Calculations on intermetallic CaTiNi2 (space group P4/mmm, no. 123) with r²SCAN yield an unscreened free-carrier plasma energy ħω_p of 4.18 eV, a minimum unscreened plasma energy over polarizations of 3.12 eV, a lowest plasmon frequency of 12.88 eV, a solar absorptance α_s (opaque) of 42 %, a visible transmittance T_vis at a film thickness of 10 nm of 27 % and a hyperbolic bandwidth of 0.00 eV.
With r²SCAN, we obtain for intermetallic SrPt4Sn (space group F-43m, no. 216) an unscreened free-carrier plasma energy ħω_p of 3.58 eV, a lowest plasmon frequency of 12.37 eV, a solar absorptance α_s (opaque) of 40 %, a visible transmittance T_vis at a film thickness of 10 nm of 15 % and an average imaginary part of the interband relative permittivity (800–2500 nm) of 39.